Simulation summary

compound; symmetry; functional; volume [Å³ per atom]
Hg2Li2SrP2; R-3m; PBEsol; 20.0